| Crystal | Symmetry | Case | Functional | Remark | Result |
|---|---|---|---|---|---|
| Ti(CO3)2 | No. 14 | (0 0 1) slab, top layer half a plane of O, then C, 2 O, Ti, 2 O, C and 2 O, from the bulk band edges | DFT-HSE06 | - | ionization energy 9.49 eV |
| La3MgO | No. 221 | (1 1 1) slab, top layer La3Mg, then O and, on the other side, top layer O, then La3Mg | r2SCAN+rVV10 | - | mean surface energy 1.10 J/m²; mean tensile surface stress averaged over directions 0.0 N/m |
| NbCrP | No. 62 | Cr_Nb–Nb_Cr double antisite, charge: 0 | DFT-r2SCAN | - | energy to exchange two nearby atoms 1.75 eV |
| AgCuIn2S4 | No. 82 | (1 0 1) slab, top layer Ag, then S, from the bulk band edges | DFT-HSE06 | - | ionization energy 5.94 eV |
| HfMnSi | No. 62 | (0 0 1) slab, top layer Mn, then Si | DFT-r2SCAN | - | moment within spheres of topmost atoms (Mn) 4.07 μB |
| Sc2FeSi2 | No. 12 | neutral Fe monovacancy, Fe-rich regime | DFT-r2SCAN | - | formation energy 1.42 eV |
| Cu1.875Au0.125O | Pn-3m | random alloy | DFT-HSE06 | - | computed band gap with spin-orbit coupling 1.83 eV; computed gap bowing 0.65 eV; bowing with spin-orbit coupling 0.54 eV |
| Pb3ZrTi2O9 | No. 25 | (1 0 0) slab, top layer ZrTi2O6, then Pb3O3, from the bulk band edges | DFT-HSE06 | - | electron affinity 2.32 eV |
| Sr3Au4Sb2 | No. 12 | (3 1 -3) slab, top layer Sr3Au4Sb2, then Sr3Au4Sb2 | r2SCAN+rVV10 | - | outer atoms move out from slab middle (Sb) 0.39 Å |
| PtIn6Ge2O9 | No. 225 | O self-interstitial | r2SCAN with HSE06 band edges | - | zero phonon line (hole capture at charge -1) 1.59 eV; relaxation energy (hole capture at charge -1) 0.79 eV; mean phonon energy (hole capture at charge -1) 30 meV; lower bound on the Huang Rhys factor (hole capture at charge -1) 26.0; classical barrier to nonradiative capture (hole capture at charge -1) 0.20 eV; emission peak if radiative (hole capture at charge -1) 0.80 eV |
| Ca2SnGe2 | P4/mbm | (201) surface, ending in Ge over Ca | DFT-r2SCAN | - | tensile surface stress averaged over directions 0.7 N/m |
| Sr5Sn3 | No. 140 | (1 1 2) slab, top layer 2 Sr, then Sr and, on the other side, top layer Sr, then 2 Sr | DFT-r2SCAN | - | mean surface energy 0.60 J/m²; mean tensile surface stress averaged over directions 0.6 N/m |
| Sr4Hf3SnO12 | No. 2 | (0 1 0) slab, top layer 2 O, then Sr2HfSnO2, from the bulk band edges | DFT-HSE06 | - | ionization energy 7.43 eV |
| Zn2GaO2N | No. 36 | O monovacancy, chemical potentials set by the host's decomposition products | r2SCAN with HSE06 band edges | further charges may be stable | formation energy with Fermi level in mid gap 1.04 eV |
| CaFe2As2 | No. 139 | (0 0 1) slab, top layer half a plane of Ca, then As | DFT-r2SCAN | - | outer atoms move out from slab middle (Ca) -0.64 Å |
| CsTmSiS4 | No. 19 | (0 1 1) slab, top layer S (out of 3 S), then half a plane of Tm, S, Si, 2 S (out of 3 S) and Cs | r2SCAN+rVV10 | - | surface energy 0.36 J/m² |
| Pr4NS3Cl3 | P63mc | (10-10) surface, ending in S over 2 Cl, from the bulk band edges | DFT-r2SCAN | 4f levels left out | ionization energy 6.13 eV |
| C10H16Cl4CuN2 | No. 1 | - | r2SCAN+rVV10 | - | formation energy -0.27 eV per atom |
| InGaZnO4 | No. 10 | Ga monovacancy complexed with Li replacing Zn, long-range-ordered alloy | DFT-HSE06 | the host may rearrange around Li_Zn–v_Ga(+2); Li_Zn–v_Ga can rearrange into a lower defect; the host may rearrange around v_Ga(0); v_Ga can rearrange into a lower defect | binding energy (positive if they attract) (Fermi level at the valence band's top) 2.81 eV |
| Cs3AlO3 | No. 14 | (0 1 0) slab, top layer Cs, then Cs and O, from the bulk band edges | DFT-HSE06 | - | ionization energy 3.05 eV |
| ZnV2O6 | No. 60 | Zn self-interstitial | DFT-HSE06 | - | transition level above valence band (+2/+1) 2.42 eV; transition level below conduction band (+2/+1) 1.09 eV |
| Zr3Sn2Se8 | No. 12 | N replacing Se, atomic position 4i: 0.11, 0, 0.4 | DFT-HSE06 | - | transition level above valence band (0/-1) 0.00 eV; transition level below conduction band (0/-1) 0.90 eV |
| SbTe2Se6 | No. 12 | (1 0 -1) slab, top layer Se, then Se, Te, Se and Sb | r2SCAN+rVV10 | - | work function 5.58 eV |
| SrB2O4 | No. 60 | Sr self-interstitial, in the growth limit that most favours this defect | r2SCAN with HSE06 band edges | further charges may be stable | formation energy with Fermi level at valence band top (charge +2) -3.92 eV; formation energy with Fermi level at valence band top (charge +1) 1.17 eV; formation energy with Fermi level at valence band top (charge 0) 6.55 eV |
| CaCoN | No. 131 | (0 0 1) slab, top layer half a plane of Ca, then CoN, from the bulk band edges | DFT-HSE06 | The ionisation energy lies outside the usual range, so it may be wrong | ionization energy 1.02 eV |
| BaMnSbF | No. 129 | (1 0 0) slab, top layer BaMnSbF, then BaMnSbF, from the bulk band edges | DFT-HSE06 | - | electron affinity 2.29 eV |
| Bi2Cu2O2TeSe | P4mm | (101) surface, ending in Bi over Cu, from the bulk band edges | DFT-HSE06 | - | ionization energy 3.92 eV |
| SmVO3 | Pnma | (100) surface, ending in 2 O over Sm | r2SCAN+U | 4f levels left out | tensile surface stress averaged over directions 0.4 N/m |
| ordered CdTe0.75Se0.25 | No. 25 | Te monovacancy, Wyckoff position 1c at (0.5, 0, 0.26) | DD-RSH-CAM | further charges may be stable | transition level above valence band (+2/0) 1.13 eV; transition level below conduction band (+2/0) 0.65 eV |
| Ca4FeN4 | No. 73 | (0 0 1) slab, top layer N, then 2 Ca, from the bulk band edges | DFT-HSE06 | - | electron affinity 2.58 eV |
| rutile TiO2 | - | diffusion of interstitial N, triply positive | DFT-HSE06 | - | migration barrier (in all three dimensions) 1.23 eV |
| Fe3Ir | No. 225 | (1 1 1) slab, top layer Fe, then Fe and Ir | DFT-r2SCAN | - | work function 3.75 eV |